Simulation summary

Formula & Space group & System & Method & Result \\
\hline
rock-salt SnTe & Fm-3m & Mo substituting for Sn, 1 in 16 & r2SCAN+rVV10 & net magnetic moment of the simulation cell (spin only) 4 Bohr magnetons; highest spin moment of any atom 3.081 Bohr magnetons \\
intermetallic MoPd₂(001) & Cmcm & 11.1 Å thick film & MEAM (force field) & γ_surf 1.75 J/m^2 \\